DFT results

DFT-PBEsol predicts that GeSi8C (11-20) in R3m (3.7 Å film) has a surface energy of 0.9 J/m^2.